r²SCAN run on TiNbOs(131) [Cmcm] finished: γ_surf = 2.71 J/m^2
r²SCAN run on C40 niobium disilicide(11-20) finished: γ_surf = 2.18 J/m^2
r²SCAN run on LiBa₂ReN₄(10-1) [P2₁/m] finished: γ_surf = 0.34 J/m^2
r²SCAN run on Pt₃Sn₂(100) [Cmcm] finished: γ_surf = 1.14 J/m^2
r²SCAN+rVV10 run on Bi₂₄ZrSb₇S₄₈(011) [P1] finished: γ_surf = 0.40 J/m^2
PBEsol run on ZrCoP(112) [Pnma], nonmagnetic calculation finished: γ_surf = 2.32 J/m^2
r²SCAN run on TiV₄W(010) [C2/m] finished: γ_surf = 2.61 J/m^2
r²SCAN run on K₂Zn₃O₄(221) [C2/c] finished: γ_surf = 0.64 J/m^2
r²SCAN run on Zr6Ni16Si7 [Fm-3m], (100) surface, no spin finished: γ_surf = 2.48 J/m^2
r²SCAN run on Pd₆Si(011) [Cmcm] (remark: perhaps lowered by a distortion) finished: γ_surf = 1.57 J/m^2
r²SCAN run on Ca₂Pt₇GaP₃(118) [I-4m2] finished: γ_surf = 1.19 J/m^2
r²SCAN run on Nb₂OsB₂(212) [P4/mnc] finished: γ_surf = 2.88 J/m^2
r²SCAN run on Mg₃ZnO₄(210) [Pm-3m] finished: γ_surf = 1.68 J/m^2
r²SCAN run on sodium tantalate (NaTaO₃) [Pnma], (001) facet (remark: perhaps lowered by a distortion) finished: γ_surf = 0.48 J/m^2
r²SCAN run on ZrGe2 [Cmcm], (010) surface finished: γ_surf = 1.36 J/m^2
r²SCAN+rVV10 run on Li₂SrI₄(201) [C2/m] finished: γ_surf = 0.21 J/m^2